CaSnTe2 in No. 123 by DFT (r2SCAN) (remark: doubtful: the cell and its end members may not have kept one structure) => energy of mixing from SnTe and CaTe in the Fm-3m structure 18.26 meV/atom